formula & symmetry & case & theory & density of states within about 0.4 eV of the Fermi level [states/eV per atom] \\
\hline
PdSn$_{2}$Zr$_{6}$ & P31m, No. 157 & In at the Sn position, 1 in 6 & r2SCAN+SOC & 0.910 \\